Q: What does hybrid DFT (HSE06) give for Ba3Hf2O7 (I4/mmm)?
A: The calculated E_g^dir is 5.307 eV.

Q: What does HISS+SOC give for LiLu₂NbO₆ (P2₁/c, #14) ((010) biaxial strain, ε_∥ = +1.6%, ε_⊥ = 0)?
A: The calculated E_g^dir is 6.059 eV.